{"formula": "C₆H₆BBrO₂ (bromophenylboronic acid)", "sg": "P-1", "xc": "r²SCAN+rVV10", "me* at 20° from the (100) plane normal [m₀]": 3.2, "electron effective mass at 25° from the b axis [m₀]": 4.8, "me* at 10° from [111] [m₀]": 12}
{"formula": "ZnCrP₂O₇", "sg": "P2₁/c", "xc": "r²SCAN+U", "conduction-band effective mass along b [m₀]": 7.1, "me* along a [m₀]": 44}
{"formula": "SrHf4(AsO4)6", "sg": "R-3", "xc": "DFT-r2SCAN", "effective mass of conduction electrons within the a–b plane [m₀]": 0.57, "electron effective mass along the c axis [m₀]": 0.68}
{"formula": "C₁₁H₁₂Cl₂N₂S₂", "sg": "Fdd2", "xc": "r²SCAN+rVV10", "me* along a [m₀]": 7.0, "conduction-band effective mass along b [m₀]": 7.5, "electron effective mass along the c axis [m₀]": 29}
{"formula": "Cs₂PbTa₂O₇", "sg": "Imm2", "xc": "DFT-r2SCAN", "electron effective mass along the c axis [m₀]": 0.44, "me* along a [m₀]": 0.81}
{"formula": "Cs2NaTlCl4", "sg": "P2/m", "xc": "r²SCAN+rVV10", "conduction-band effective mass along b [m₀]": 0.57, "me* at 3° from the (100) plane normal [m₀]": 0.77, "electron effective mass along a direction 3° from [001] [m₀]": 0.89}
{"formula": "SiS2", "sg": "C2", "xc": "r²SCAN+rVV10", "me* at 5° from [101] [m₀]": 0.34, "conduction-band effective mass along b [m₀]": 2.2, "me* at 8° from [10−1] [m₀]": 4.7}
{"formula": "Li3Fe2(AsO4)3", "sg": "P21/c", "xc": "r²SCAN+U", "me* along a [m₀]": 23}
{"formula": "CsCdRuBr₆", "sg": "C2", "xc": "r²SCAN+rVV10", "electron effective mass along the c axis [m₀]": 7.0, "me* (⊥ bc) [m₀]": 44}
{"formula": "Y₃InS₆", "sg": "Pnnm", "xc": "DFT-r2SCAN", "electron effective mass along the c axis [m₀]": 0.34, "me* along a [m₀]": 0.63, "conduction-band effective mass along b [m₀]": 1.7}
{"formula": "Na₂GdTbO₄", "sg": "I-4m2", "xc": "DFT-r2SCAN", "effective mass of conduction electrons within the a–b plane [m₀]": 0.49, "electron effective mass along the c axis [m₀]": 0.36}
{"formula": "Ta₂Ir₂InSb", "sg": "I-42d", "xc": "DFT-r2SCAN", "effective mass of conduction electrons within the a–b plane [m₀]": 0.33, "electron effective mass along the c axis [m₀]": 0.59}
{"formula": "C₁₃H₁₆N₂O₃", "sg": "P-1", "xc": "r²SCAN+rVV10", "electron effective mass along a direction 5° from [001] [m₀]": 7.7, "me* at 18° from [110] [m₀]": 17}
{"formula": "Pr₆MoO₁₂", "sg": "R-3", "xc": "DFT-r2SCAN", "effective mass of conduction electrons within the a–b plane [m₀]": 19, "electron effective mass along the c axis [m₀]": 5.5}
{"formula": "Mg₂ZnO₃", "sg": "Cmc2₁", "xc": "DFT-r2SCAN", "electron effective mass along the c axis [m₀]": 0.34, "conduction-band effective mass along b [m₀]": 0.35, "me* along a [m₀]": 0.35}
{"formula": "Cs₂LiPO₄", "sg": "Cmc2₁", "xc": "DFT-r2SCAN", "conduction-band effective mass along b [m₀]": 0.40, "electron effective mass along the c axis [m₀]": 0.46, "me* along a [m₀]": 0.51}